Simulation summary

| Formula | Case | Method | Remark | ε(+2/+1) above the β-Ga<sub>2</sub>O<sub>3</sub> valence band maximum [eV] | ε(+2/0) above the β-Ga<sub>2</sub>O<sub>3</sub> valence band maximum [eV] |
|---|---|---|---|---|---|
| an O vacancy near the interface of amorphous Al2O3 on β-Ga2O3(-201) | 1.9 Å into the amorphous Al2O3 from interface 2, at a site bonded to 3 Al | r²SCAN | one site in one model; one charge is only metastable; a lower structure may be missing; the same calculation in HSE06 missed its lab check | 4.34 | 3.74 |